First-principles data

triclinic KSnS3 in P-1, -1.5% biaxial strain in the (001) plane | DFT-r2SCAN | lattice constant a 6.540 Å | b lattice parameter 6.598 Å | unit-cell parameter c 7.782 Å | calculated density 3.063 g/cc | average distance from each atom to its closest neighbor 2.521 Å | shortest S nearest-neighbour distance 2.094 Å
tetragonal Hf2CN in I41/amd | DFT (LDA) | enthalpy of formation -1.69 eV atom⁻¹
monoclinic ordered SnS0.5Te0.5 in Cm | DFT-r2SCAN | V/N 29.3 Å3/atom
cubic MnNi3S4 in P-43m, -2.25% biaxial strain in the (110) plane | DFT-HSE06 | V/N 16.2 Å3/atom
cubic zinc peroxide (ZnO2) in Pa-3, +2% biaxial strain in the (001) plane | DFT-HSE06 | theoretical direct band gap 4.491 eV | strain energy E_s 5.647 meV/atom | direction-averaged in-plane stress σ_ip (positive for tension) 4.425 GPa
tetragonal FrLiHgS2 in I-4m2 | MS-B86bl | enthalpy of formation -0.85 eV atom⁻¹
tetragonal Ba2SbZnN in P4/mmm | DFT (LDA) | DOS within ~0.2 eV of E_F 0.511 states/eV per atom
tetragonal silver aluminum selenide (AgAlSe2) in P-4m2 | AFQMC | E_coh 3.640 eV atom⁻¹
rhombohedral ordered Mg0.5Zn0.5Se in R-3m, -2% biaxial strain in the (0001) plane | DFT-PBEsol | lattice constant a 3.719 Å | unit-cell parameter c 18.83 Å | calculated density 5.469 g/cc | average distance from each atom to its closest neighbor 2.641 Å | shortest Mg nearest-neighbour distance 2.699 Å | distance from magnesium to the furthest atom in its first coordination sphere 2.699 Å
tetragonal TiNiIrSn in I-4m2 | DFT-r2SCAN (remark: doubtful: differences from other cells or methods may come from unequal k-meshes, smearings or other settings; without LO-TO splitting) | highest optical phonon frequency at Γ 256 cm^-1
tetragonal Al6P5As in P-4m2 | DFT-PBEsol | static dielectric constant ε_0 10.7
Mg4TaNbN6 in C2 | DFT-PBEsol | static dielectric constant ε_0 26.3